Simulation summary

Q: What does PET-MAD-S 1.6 (machine-learned potential) give for orthorhombic Zr3Hf2TiGeSi2 (space group Amm2)?
A: The transverse speed of sound in a polycrystal is 2.900 km/s and the elastic Debye temperature is 359.7 K.

Q: What does PBEsol give for monoclinic K2SrZn2S4 (potassium strontium zinc sulfide) (space group C2/m)?
A: The transverse speed of sound in a polycrystal is 2.132 km/s and the elastic Debye temperature is 241.9 K.

Q: What does SevenNet-l3i5 (machine-learned potential) give for orthorhombic VCr2Pd intermetallic (space group Ama2)?
A: The transverse speed of sound in a polycrystal is 2.120 km/s and the elastic Debye temperature is 304.0 K.

Task: estimate the PET-OMAD-S (machine-learned potential) result for monoclinic Ti6In6PN2 (space group C2/m).
Answer: transverse speed of sound in a polycrystal 2.957 km/s and elastic Debye temperature 379.1 K

Q: What does PET-OMat-S (machine-learned potential) give for orthorhombic Ca2Cu8Sb3As (space group Amm2)?
A: The transverse speed of sound in a polycrystal is 1.759 km/s and the elastic Debye temperature is 226.1 K.

Q: What does SevenNet-l3i5 (machine-learned potential) give for Y3InIr4O14 (space group R-3m)?
A: The transverse speed of sound in a polycrystal is 3.007 km/s and the elastic Debye temperature is 436.0 K.

Task: estimate the PBEsol result for tetragonal BaSr2AlO (barium strontium aluminum oxide) (space group P4/mmm).
Answer: transverse speed of sound in a polycrystal 2.384 km/s and elastic Debye temperature 259.4 K

Q: What does PET-OMat-S+D3(BJ) (machine-learned potential) give for HfZr3Pd4Ge4 (space group Pm)?
A: The transverse speed of sound in a polycrystal is 2.847 km/s and the elastic Debye temperature is 369.7 K.

Q: What does PET-OMat-S (machine-learned potential) give for Cu2Ag2TiTe4 (space group C2)?
A: The transverse speed of sound in a polycrystal is 1.648 km/s and the elastic Debye temperature is 183.5 K.

Task: estimate the PET-OMat-S (machine-learned potential) result for tetragonal Ti10Zn8AlGa intermetallic (space group I4/mmm).
Answer: transverse speed of sound in a polycrystal 2.754 km/s and elastic Debye temperature 367.0 K

Q: What does MACE-MPA-0 (machine-learned potential) give for monoclinic Y2TaNbSe8 (yttrium tantalum niobium selenide) (space group C2)?
A: The transverse speed of sound in a polycrystal is 1.317 km/s and the elastic Debye temperature is 151.3 K.

Task: estimate the PET-OMAD-S (machine-learned potential) result for monoclinic Pb2CN2BrCl (space group Cm).
Answer: transverse speed of sound in a polycrystal 1.453 km/s and elastic Debye temperature 173.2 K

Task: estimate the MACE-MPA-0 (machine-learned potential) result for monoclinic Mg2ZnHgSSe3 (space group Pm).
Answer: transverse speed of sound in a polycrystal 1.924 km/s and elastic Debye temperature 216.5 K

Task: estimate the PBEsol result for monoclinic Lu3ScC2F4 (space group Cm).
Answer: transverse speed of sound in a polycrystal 2.765 km/s and elastic Debye temperature 386.0 K

Q: What does SevenNet-l3i5 (machine-learned potential) give for triclinic BeZnHg3Te5 (beryllium zinc mercury telluride) (space group P1)?
A: The transverse speed of sound in a polycrystal is 1.495 km/s and the elastic Debye temperature is 157.0 K.

Q: What does SevenNet-l3i5 (machine-learned potential) give for orthorhombic Co4Hf2Si3Ge (space group Amm2)?
A: The transverse speed of sound in a polycrystal is 2.444 km/s and the elastic Debye temperature is 342.9 K.